Computed values

We ran LAK on r²SCAN geometries on heavily selenium-doped AlAs (F-43m, 1.4×10²¹ dopant atoms/cm³ on 6.25% of the arsenic sites) (periodic neutral impurities, r2SCAN lattice of the undoped host, spin-orbit coupling neglected) (remark: the same calculation in HSE06 missed its lab check) and found that its Fermi level relative to the valence band maximum is 2.655 eV, its electron conductivity effective mass is 0.460 mₑ and its unscreened Drude plasma energy is 2.02 eV. We ran LAK on r²SCAN geometries on cubic ZnS (F-43m) with Br on 3.12% of the S sites (8.0×10²⁰ cm⁻³) (periodic array of neutral dopants, at the undoped r2SCAN lattice, no spin-orbit coupling) (remark: the same calculation in HSE06 missed its lab check; the Fermi level is uncertain; the sampled k-points may miss some valleys) and found that its Fermi level relative to the valence band maximum is 4.097 eV and its increase in the optical absorption threshold energy is 1.023 eV. When S-substituted GaAlAs2 (P-4m2, 3.12% of As atoms replaced, dopant density 6.8×10²⁰ cm⁻³) (chemically ordered alloy, periodic neutral impurities, r2SCAN lattice of the undoped host, spin-orbit coupling neglected) is calculated with LAK on r²SCAN geometries (remark: the same calculation in HSE06 missed its lab check; the sampled k-points may miss some valleys), the Fermi level relative to the valence band maximum is 2.206 eV, the increase in the optical absorption threshold energy is 0.257 eV, the electron conductivity effective mass is 0.361 mₑ and the unscreened Drude plasma energy is 1.62 eV. We ran r²SCAN on Nb_Ti-doped cubic SrTiO3 (Pm-3m) at 6.25% Ti-site occupancy (1.0×10^21 cm^-3) (periodic neutral impurities, r2SCAN lattice of the undoped host, spin-orbit coupling neglected) (remark: the same calculation in HSE06 missed its lab check; forms that distort the whole host were lower) and found that its Fermi level relative to the valence band maximum is 2.532 eV, its electron conductivity effective mass is 0.718 mₑ and its unscreened Drude plasma energy is 1.42 eV. When ZnO (space group P63mc) doped with 1.2×10²¹ cm⁻³ Ge (2.78% of the Zn sublattice) (periodically repeated neutral impurity with 3m point symmetry, at the pure host's r2SCAN lattice constants, SOC not included) is calculated with HSE06 on r²SCAN geometries (remark: this method missed its lab check; another form is close in energy, and other methods may prefer it; the Fermi level is uncertain), the Fermi level relative to the valence band maximum is 3.903 eV and the increase in the optical absorption threshold energy is 1.613 eV. When substitutionally Al-doped w-CdS (P6_3mc), Al on 6.25% of the Cd sites, 1.2×10²¹ cm⁻³ (non-SOC calculation, ordered array of charge-neutral dopants, undoped r2SCAN+rVV10 cell parameters) is calculated with LAK on r²SCAN geometries (remark: the same calculation in HSE06 missed its lab check; the Fermi level is uncertain), the Fermi level relative to the valence band maximum is 3.172 eV and the increase in the optical absorption threshold energy is 1.406 eV. When SnO2 (P42/mnm) with I on 2.08% of the O sites (1.1×10²¹ cm⁻³) (periodic array of neutral dopants, at the undoped r2SCAN lattice, site symmetry m, no spin-orbit coupling) is calculated with HSE06 on r²SCAN geometries (remark: this method missed its lab check; another form is close in energy, and other methods may prefer it; the Fermi level is uncertain), the Fermi level relative to the valence band maximum is 4.212 eV and the increase in the optical absorption threshold energy is 1.577 eV. We ran r²SCAN on GaSb (F-43m) with Sn on 6.25% of the Ga sites (1.1×10²¹ cm⁻³) (periodic array of neutral dopants, at the undoped r2SCAN+rVV10 lattice, no spin-orbit coupling) (remark: the same calculation in HSE06 missed its lab check; the sampled k-points may miss some valleys) and found that its Fermi level relative to the valence band maximum is 1.096 eV, its increase in the optical absorption threshold energy is 0.645 eV, its electron conductivity effective mass is 0.203 mₑ and its unscreened Drude plasma energy is 2.73 eV. When GaSb (F-43m) with Sn replacing 1.56% of the Ga atoms (2.7×10²⁰ cm⁻³) (non-SOC calculation, ordered array of charge-neutral dopants, undoped r2SCAN+rVV10 cell parameters) is calculated with LAK on r²SCAN geometries (remark: the same calculation in HSE06 missed its lab check; the sampled k-points may miss some valleys), the Fermi level relative to the valence band maximum is 1.086 eV, the increase in the optical absorption threshold energy is 0.364 eV, the electron conductivity effective mass is 0.167 mₑ and the unscreened Drude plasma energy is 1.51 eV. We ran TASK on r²SCAN geometries on ZnO (space group P63mc) doped with 2.6×10²¹ cm⁻³ Hf (6.25% of the Zn sublattice) (periodically repeated neutral impurity with 3m point symmetry, at the pure host's r2SCAN lattice constants, SOC not included) (remark: the same calculation in HSE06 missed its lab check; another form is close in energy, and other methods may prefer it; the Fermi level is uncertain) and found that its Fermi level relative to the valence band maximum is 3.891 eV and its increase in the optical absorption threshold energy is 2.182 eV. We ran TASK on r²SCAN geometries on AlAs (F-43m) with Si replacing 3.12% of the Al atoms (6.8×10²⁰ cm⁻³) (periodic neutral impurities, r2SCAN lattice of the undoped host, spin-orbit coupling neglected) (remark: the same calculation in HSE06 missed its lab check) and found that its Fermi level relative to the valence band maximum is 2.690 eV, its electron conductivity effective mass is 0.445 mₑ and its unscreened Drude plasma energy is 1.45 eV. We ran r²SCAN on Ti-doped α-Ga2O3 (R-3c) with 3.12% of the Ga sites substituted (1.3×10²¹ cm⁻³) (periodic array of neutral dopants, undoped r2SCAN lattice, site symmetry 1, no SOC) (remark: the same calculation in HSE06 missed its lab check; another form is close in energy, and other methods may prefer it; dopant states pin the Fermi level, so the carrier count is an estimate) and found that its Fermi level relative to the valence band maximum is 3.791 eV. We ran LAK on r²SCAN geometries on InSb (F-43m) with Sn replacing 3.12% of the In atoms (4.5×10²⁰ cm⁻³) (non-SOC calculation, ordered array of charge-neutral dopants, undoped r2SCAN+rVV10 cell parameters) (remark: the same calculation in HSE06 missed its lab check; the Fermi level is uncertain; the sampled k-points may miss some valleys) and found that its Fermi level relative to the valence band maximum is 1.164 eV and its increase in the optical absorption threshold energy is 0.894 eV. When Te-substituted GaAlAs2 (P-4m2, 3.12% of As atoms replaced, dopant density 6.8×10²⁰ cm⁻³) (chemically ordered alloy, periodic neutral impurities, r2SCAN lattice of the undoped host, spin-orbit coupling neglected) is calculated with TASK on r²SCAN geometries (remark: the same calculation in HSE06 missed its lab check; the sampled k-points may miss some valleys), the Fermi level relative to the valence band maximum is 2.433 eV, the electron conductivity effective mass is 0.337 mₑ and the unscreened Drude plasma energy is 1.67 eV. When BP (F-43m) with Se replacing 1.56% of the P atoms (6.7×10²⁰ cm⁻³) (periodic neutral impurities, r2SCAN lattice of the undoped host, spin-orbit coupling neglected) is calculated with r²SCAN (remark: the same calculation in HSE06 missed its lab check), the Fermi level relative to the valence band maximum is 1.579 eV, the electron conductivity effective mass is 0.385 mₑ and the unscreened Drude plasma energy is 1.55 eV. We ran LAK on r²SCAN geometries on InN in the P63mc structure containing 8.9×10²⁰ carbon impurities per cubic centimeter on 2.78% of the indium lattice positions (periodic array of neutral dopants, undoped r2SCAN lattice, site symmetry m, no SOC) (remark: the same calculation in HSE06 missed its lab check) and found that its Fermi level relative to the valence band maximum is 1.675 eV, its increase in the optical absorption threshold energy is 1.483 eV, its electron conductivity effective mass is 0.473 mₑ and its unscreened Drude plasma energy is 1.61 eV. We ran TASK on r²SCAN geometries on AlAs (F-43m) with Sn replacing 1.56% of the Al atoms (3.4×10²⁰ cm⁻³) (periodic neutral impurities, r2SCAN lattice of the undoped host, spin-orbit coupling neglected) (remark: the same calculation in HSE06 missed its lab check; dopant states pin the Fermi level, so the carrier count is an estimate) and found that its Fermi level relative to the valence band maximum is 2.521 eV.